Calculated properties

Formula  Space group  Theory  Remark  Formation energy [eV per atom]
tetragonal calcium nickel nitride  P42/mmc, #131  DFT-PBEsol  -  -0.75
monoclinic Al2TeSSe  Cc, #9  DFT-PBEsol  -  -0.73
ZrNb2C2  Immm  hybrid DFT (HSE06)  -  -0.82
tetragonal IrPtSi  P4/nmm, #129  hybrid DFT (HSE06)  -  -0.64
trigonal TiTaN  P31m, #157  DFT (r2SCAN)  -  -1.27
rhombohedral Ga3RuCa2  R-3m, #166  mBEEF  doubtful: it includes the strain energy of another functional's geometry  -0.44
CsAuICl  Cm  DFT-PBEsol  -  -0.99
trigonal Ce2N2S  P-3m1, #164  PET-OMat-S (machine-learned potential)  -  -1.77
monoclinic TaZn4PN6  Cm, #8  MACE-MPA-0 (machine-learned potential)  -  -0.46
monoclinic Mg2Cu4SiGeS8  Pm, #6  r2SCAN+rVV10  -  -0.84
orthorhombic TiSc2N2  Immm, #71  hybrid DFT (HSE06)  -  -1.57
monoclinic SnThCs2S4  P2/m, #10  vdW-DF-cx  doubtful: it includes the strain energy of another functional's geometry  -1.50